Simulation summary

Compound & System & Functional & Remark & Result \\
\hline
a-InGaZnO$_{4}$ cooled at a rate of 3 × 10¹² K/s & O atom (bonded to 3 Ga at 1.89 to 1.92 Å), quenched structure 1, no defects & r2SCAN with semicore states & such values missed their lab check; a learned potential made the glass & nuclear quadrupole coupling constant C_Q of ¹⁷O 5.36 MHz \\
zincblende Al$_{0.67}$Sc$_{0.33}$N with 4.17% of the cations replaced by Mg and 4.17% of the anions by O & 0 GPa, Al$_{30}$Sc$_{16}$Mg$_{2}$N$_{46}$O$_{2}$ quasirandom supercell, single configuration & r2SCAN+rVV10 & not checked against measurements & energy referenced to the wurtzite polymorph 113.3 meV per formula unit \\